Simulation summary

* (0001)-oriented phenacite-type Ge3N4 surface, 7.8 Å film: HSE06@PBE calculated band-gap energy 1.9 eV